near-interfacial (V_O + N) defect in the a-Al₂O₃/bixbyite In₂O₃(001) heterostructure, 4.7 Å away from interface 1, within the bixbyite In₂O₃ | r²SCAN (remark: one site in one model; a metastable level in HSE06; the same calculation in HSE06 missed its lab check) | ε(+2/+1) above EV of bixbyite In₂O₃ 0.15 eV | ε(+1/0) above EV of bixbyite In₂O₃ 0.54 eV